DFT results

## VMoTe$_4$ (P-6m2, no. 187), uniaxial ε_[1-100] = -4.5%, ε$_⊥$ = 0
r2SCAN+rVV10 results
net spin moment: 0.17 μ_B/atom

## VGaLi$_2$O$_4$ (I-4, no. 82)
HSEsol results
net spin moment: 0.25 μ_B/atom

## Fe$_2$La (Fd-3m, no. 227)
HSEsol results
net spin moment: 1.57 μ_B/atom

## OsFrF$_6$ (R-3m, no. 166), under biaxial strain of -2% in the (10-10) plane
r2SCAN results
net spin moment: 0.38 μ_B/atom